Calculated properties

Within vdW-DF3-opt1, a bismuth-on-antimony substitution in triclinic Al₅NAs₃Sb [No. 1] (1 in 4) (remark: doubtful: it includes the strain energy of another functional's geometry) is found to have a substitution energy of 0.6 eV.
A bismuth-on-mercury substitution in tetragonal SnHgCu₂Te₄ [No. 121] (1 in 4) was studied in DFT-PBEsol, where its substitution energy equals 0.9 eV.
Within PET-OMat-S (machine-learned potential), a carbon-on-sulfur substitution (site 1 of 3) in wurtzite-stannite HgCu₂SiS₄ (1 in 16) is found to have a substitution energy of 3.5 eV.
A nitrogen-on-sulfur substitution (next to 2 Mo and 1 W) in a sheet of ordered W₀.₅Mo₀.₅SSe (1 in 12) was studied in vdW-DF-cx (remark: doubtful: it includes the strain energy of another functional's geometry), where its substitution energy equals 1.6 eV.
An aluminum-on-gallium substitution in tetragonal GaCd₂AgTe₄ [No. 121] (1 in 4) was studied in r²SCAN+D3(BJ), where its substitution energy equals -0.4 eV.
Within DFT (LDA), a bismuth-on-selenium substitution in wurtzite MgSe (1 in 36) (remark: doubtful: it includes the strain energy of another functional's geometry) is found to have a substitution energy of 3.9 eV.
Within AM05, a tellurium-on-sulfur substitution (site 1 of 2) in 4H-ZnS [No. 186] (1 in 16) (remark: doubtful: it includes the strain energy of another functional's geometry) is found to have a substitution energy of 1.2 eV.
Within DFT-PBEsol, Ca substituting for Na in CsNa2H3 [Immm] (1 in 18) is found to have a substitution energy of 0.4 eV.